Simulation summary

## Pt3BiSb2 (space group Cmcm)
HSE06 results
density of states N(E) averaged over approximately EF ± 0.4 eV: 0.380 states/eV per atom